Computed values

PBEsol predicts that MoRu2 (C2/m) has an electronic density of states near the Fermi level (within about 0.2 eV) of 0.830 states/eV per atom.
MS-PBEl predicts that YbPt5 (Cm) has an electronic density of states near the Fermi level (within about 0.2 eV) of 0.838 states/eV per atom.
r²SCAN gives La5TiSe4 (I4/m) an electronic density of states near the Fermi level (within about 0.2 eV) of 0.592 states/eV per atom, a DOS spin polarization near EF of -21.00 % and a highest spin moment of any atom of 2.538 μB.
PBEsol predicts that Cu3In2Sn3 (R-3m) has an electronic density of states near the Fermi level (within about 0.2 eV) of 0.332 states/eV per atom.
HSE06 gives anti-ThCr2Si2-type Gd2BiO2 (+1% (001) biaxial strain) an electronic density of states near the Fermi level (within about 0.2 eV) of 0.109 states/eV per atom, a DOS spin polarization near EF of -1.70 %, a highest spin moment of any atom of 6.935 μB, a strain energy per atom of 2.357 meV per atom and an average in-plane stress (σxx + σyy)/2 (tensile > 0) of 1.748 GPa.
optB88-vdW gives Mn2Ir (Fd-3m) an electronic density of states near the Fermi level (within about 0.2 eV) of 1.341 states/eV per atom, a DOS spin polarization near EF of 40.73 % and a highest spin moment of any atom of 0.841 μB.
AM05 gives Fe2CoPt2Ni3 (Pmmm) (pressure: 16 GPa) an electronic density of states near the Fermi level (within about 0.2 eV) of 0.729 states/eV per atom, a DOS spin polarization near EF of -39.19 % and a highest spin moment of any atom of 2.845 μB.
PBEsol predicts that Zr4C2PSe (P-6m2) (on the lattice of Ti4C2PSe) has an electronic density of states near the Fermi level (within about 0.2 eV) of 0.356 states/eV per atom, a Hill shear modulus of 172.4 GPa, a VRH Young's modulus of 451.6 GPa, an elastic constant C11 of 518.7 GPa, an elastic constant C12 of 288.7 GPa and an elastic constant C13 of 336.9 GPa.
r2SCAN+rVV10 predicts that CoSc2O (R-3m) has an electronic density of states near the Fermi level (within about 0.2 eV) of 0.691 states/eV per atom and an average vF of 2.997 10⁵ m/s.
r2SCAN+D3(BJ) gives HfSbS4 (C2/m) an electronic density of states near the Fermi level (within about 0.2 eV) of 0.288 states/eV per atom.
PBEsol gives IrMn8 (I4/mmm) (remark: not the ground state; doubtful: two programs disagree under PBEsol) an electronic density of states near the Fermi level (within about 0.2 eV) of 1.445 states/eV per atom.
rVV10 predicts that discandium carbide (P-3m1) (-0.75% (0001) biaxial strain) has an electronic density of states near the Fermi level (within about 0.2 eV) of 0.874 states/eV per atom, an average vF of 1.981 10⁵ m/s, a strain energy per atom of 1.533 meV per atom and an average in-plane stress (σxx + σyy)/2 (tensile > 0) of -1.852 GPa.
LDA predicts that WRh2Al (P4/mmm) has an electronic density of states near the Fermi level (within about 0.2 eV) of 0.301 states/eV per atom, an average vF of 6.151 10⁵ m/s, a Hill shear modulus of 153.4 GPa, a VRH Young's modulus of 388.5 GPa, an elastic constant C11 of 526.6 GPa and an elastic constant C12 of 119.0 GPa.
OFR2 predicts that Hf5ZrAlAs2 (Amm2) has an electronic density of states near the Fermi level (within about 0.2 eV) of 0.275 states/eV per atom.
r²SCAN predicts that Ni3Sn (I4/mmm) has an electronic density of states near the Fermi level (within about 0.2 eV) of 0.613 states/eV per atom, an average vF of 4.133 10⁵ m/s, a Hill shear modulus of 68.99 GPa, a VRH Young's modulus of 184.2 GPa, an elastic constant C11 of 258.5 GPa and an elastic constant C12 of 133.0 GPa.
HSE06 gives Ti3GeO (Pm-3m) an electronic density of states near the Fermi level (within about 0.2 eV) of 0.456 states/eV per atom, a DOS spin polarization near EF of -4.68 % and a highest spin moment of any atom of 0.816 μB.